Q: What does r²SCAN+rVV10 with HSE06 band edges give for tellurium substituting for antimony (Te$_{\mathrm{Sb}}$) in YSbS$_3$ (space group No. 11) (remark: further charges may be stable)?
A: The zero-phonon energy for hole capture at a centre of charge -1 is 0.83 eV, the E$_{rel}$ (h⁺ capture at q = -1) is 0.38 eV, the avg. phonon energy (h⁺ capture at q = -1) is 24 meV, the lower bound to the Huang-Rhys S factor for hole capture at a centre in charge state -1 is 15.9, the ΔE$_b$ (classical, nonradiative hole capture, q = -1) is 0.14 eV and the luminescence peak if a centre of charge -1 captures a hole radiatively is 0.45 eV.

Task: estimate the r²SCAN+U result for the (001) surface of Ni3Fe4(PO4)6 (space group P-1) (ending in half a plane of O over FeO).
Answer: surface energy γ 0.61 J m⁻²

Q: What does DFT-r2SCAN give for the (111) surface of Co7Ga (space group Fm-3m) (ending in Co3Ga over 4 Co)?
A: The workfunction is 4.69 eV.

Q: What does DFT-r2SCAN give for the (110) face of silver zinc gallium selenide (AgZn$_2$GaSe$_4$) (space group No. 121) (terminated by Se over 2 Zn, from the bulk band edges)?
A: The E$_{vac}$ − E$_{VBM}$ is 5.90 eV.

Task: estimate the DFT-HSE06 result for the (001) face of magnesium telluride (MgTe) (space group No. 136) (terminated by MgTe over MgTe, from the bulk band edges).
Answer: E$_{vac}$ − E$_{CBM}$ 2.76 eV

Task: estimate the DFT-r2SCAN result for a neutral magnesium monovacancy (V$_{\mathrm{Mg}}$) in silver magnesium tin sulfide (Ag$_2$MgSnS$_4$) (space group No. 111) (Mg-rich regime).
Answer: unrelaxed defect formation energy 5.24 eV and change in net magnetic moment 0.0 μB

Task: estimate the DFT-HSE06 result for tungsten substituting for antimony (W$_{\mathrm{Sb}}$) in Li$_3$Zn$_2$SbO$_6$ (space group No. 12).
Answer: (+/0) defect level above the top of the valence band 3.27 eV, (+/0) defect level below the bottom of the conduction band 1.28 eV, (0/−) defect level above the top of the valence band 4.03 eV and (0/−) defect level below the bottom of the conduction band 0.52 eV

Q: What does r²SCAN with HSE06 band edges give for Mg on Al's site in AlF3 (space group Cmcm) (site 4a at 0 0 0) (remark: further charges may be stable)?
A: The ZPL energy for electron capture by the 0 charge state is 6.98 eV, the lattice relaxation energy for electron capture by the 0 charge state is 2.20 eV, the average vibrational quantum for electron capture by a centre of charge 0 is 58 meV, the Huang–Rhys factor S (lower bound, electron capture, q = 0) is 37.9, the classical barrier height E$_b$ for radiationless electron capture at defect charge 0 is 2.60 eV and the luminescence band maximum for radiative capture of an electron by the defect with charge 0 is 4.78 eV.

Q: What does DFT-HSE06 give for fluorine substituting for oxygen (F$_{\mathrm{O}}$) in Aurivillius-phase CaBi$_2$Ta$_2$O$_9$ (space group No. 36) (4a site at (0, 0.33, 0.43)) (remark: further charges may be stable)?
A: The (+/0) defect level above the top of the valence band is 4.25 eV and the (+/0) defect level below the bottom of the conduction band is 0.00 eV.

Q: What does DFT-r2SCAN give for a substitutionally disordered alloy of Sc$_x$Zr$_{1-x}$Al$_3$ (x = 0.25) (space group No. 221)?
A: The volume per atom is 17.1 Å³ per atom.

Task: estimate the DFT-r2SCAN result for a (20$\bar{1}$)-oriented Ba$_2$Ca(BO$_3$)$_2$ surface (space group No. 12) (terminated by BO over Ba, from the bulk band edges).
Answer: E$_{vac}$ − E$_{CBM}$ 0.56 eV

Q: What does DFT-r2SCAN give for gadolinium hafnium oxide (Gd$_4$Hf$_3$O$_{12}$) (space group No. 2)?
A: The enthalpy of formation is -3.80 eV per atom.